{"formula": "F-43m AlP with [Te_P] = 1.5×10²¹ cm⁻³ (6.25% of P sites)", "case": "non-SOC calculation, ordered array of neutral impurities, host at its undoped r2SCAN lattice constants", "xc": "DFT-r2SCAN", "remark": "the same calculation in HSE06 missed its lab check", "m*e,opt of the undoped host in the RBA at matched carrier density [m0]": 0.458, "unscreened plasmon energy of the undoped host at matched electron density in the rigid-band approximation (RBA) [eV]": 2.14}
{"formula": "4H-SiC", "case": "point defect Au_Si, 4H polytype, charge 0, spin 3/2, on the hexagonal site of Si, about C3v symmetry, nucleus: C with 3 Si at 1.85 Å and 1 Au at 2.13 Å, 2.13 Å from the atom with the most spin", "xc": "r2SCAN on HSE06 geometries", "atomic spin population (Voronoi partitioning) [electrons]": 0.374}